DFT results

bare rutile TiO2(110), surface Ti atom (bonded to 5 O, and to Cl of the adsorbate; 1.4 Å below the adsorbate-free surface's top heavy atom; one of 3 alike) beside the adsorbed product of the step HfCl4 → HfCl3* + Cl*, coverage 0.87 per nm²
functional: r2SCAN ΔSCF on r2SCAN+rVV10 geometries
remark: its lab check passed, but had no case like this; the product may have lower forms; less sure for a transition metal in a compound
initial-state part of the Ti 2p3/2 shift (relative to the substrate's own line): 0.17 eV

amorphous Al2O3 with 7.2 OH groups/nm², Ti atom (bonded to 4 Br, and to 2 O of the surface) of intact adsorbed TiBr4, adsorbate coverage of 0.90 per nm²
functional: r2SCAN ΔSCF on r2SCAN+rVV10 geometries
remark: not checked against measurements; one small patch, and a learned potential made the glass; the surface is metastable, as it has a lower form; partly dissociated, with a bond stretched by over 18%; a bond of the surface opens; less sure for a transition metal in a compound
initial-state part of the Ti 2p3/2 shift (relative to Ti bonded to 4 Br in gaseous TiBr4): -0.46 eV